monoclinic zirconium oxide, point defect Os_Zr, charge +1, spin 3/2, about C1 symmetry, nucleus: Os with 6 O at 1.90 to 2.04 Å, part of the defect and with the most spin by HSE06 (remark: transition-metal guests' couplings missed their lab check; much of the isotropic part may be the PAW potential's error; the PAW potential made test molecules' isotropic parts too large; the orbital term is left out, and may be large; the isotropic part lacks core polarization; in a test radical the isotropic part was over 25% off the all-electron value) -> principal ¹⁸⁹Os hyperfine value (smallest in size) -294 MHz, principal ¹⁸⁹Os hyperfine value (middle in size) -306 MHz, principal ¹⁸⁹Os hyperfine value (largest in size) -313 MHz